Simulation summary

| Compound | Symmetry | Case | Functional | Result |
|---|---|---|---|---|
| Sc4TiAs5 | I4/m | - | PBEsol | DOS near EF (about ±0.2 eV) 0.312 states/eV per atom; Voigt–Reuss–Hill shear modulus 60.95 GPa; isotropic Young's modulus in the Voigt–Reuss–Hill (VRH) scheme 151.8 GPa; elastic stiffness constant C11 212.8 GPa; elastic stiffness constant C12 54.48 GPa; elastic stiffness constant C13 32.30 GPa |
| Ti4Nb4Zn | I4/mmm | (100) surface, 4.7 Å film | HSE06 | DOS near EF (about ±0.2 eV) 0.893 states/eV per atom |
| cubic Rh6Ca2B | Fm-3m | - | HSE06 | DOS near EF (about ±0.2 eV) 0.490 states/eV per atom |
| (100)-oriented orthorhombic ordered Ta0.75Nb0.25P surface | Imm2 | t_film = 8.2 Å | PBEsol | DOS near EF (about ±0.2 eV) 0.456 states/eV per atom |
| (010)-oriented orthorhombic Ni3La3Ge2 surface | Cmcm | t_film = 10.3 Å | PBEsol | DOS near EF (about ±0.2 eV) 0.784 states/eV per atom |
| tetragonal InRh3 | I4/mmm | - | PBEsol | DOS near EF (about ±0.2 eV) 1.045 states/eV per atom; Fermi-surface average of vF 1.921 10⁵ m/s |
| (11-20)-oriented 1T-palladium diselenide surface | - | t_film = 3.8 Å | rMGGAC | DOS near EF (about ±0.2 eV) 0.413 states/eV per atom |
| Sr2MgZn | - | (110) film, about 14 Å thick (on the ordered crystal's own axes), with Ag for the outermost Zn | r²SCAN | DOS near EF (about ±0.2 eV) 0.811 states/eV per atom |